Computed values

Compound  Space group  System  Theory  Remark  Anisotropic ¹⁸⁷Re hyperfine constant b (A∥ = a + 2b) [MHz]
4H-carborundum  #186  Re at the Si position, 4H polytype, charge +1, spin 1, on the quasi-cubic site of Si, about C3v symmetry, nucleus: Re with 4 C at 1.97 to 1.99 Å, part of the defect and with the most spin  PBEsol on HSE06 geometries  transition-metal guests' couplings missed their lab check; the orbital term is left out, and may be large  15.3
rutile tin(IV) oxide  -  Re at the Sn position, charge +2, spin 1/2, about D2h symmetry, nucleus: Re with 6 O at 1.89 to 1.94 Å, part of the defect and with the most spin  DD-PBE0 on HSE06 geometries  transition-metal guests' couplings missed their lab check; the orbital term is left out, and may be large  -240